CsCl-type RhSi: calculated and measured properties

### Density
| source | value | notes |
|---|---|---|
| GGA-PBEsol | 8.5 g/cm³ | calculated |
| r²SCAN | 8.46 g/cm³ | calculated |
| lab | 8.4 g/cm³ | B2, X-ray density |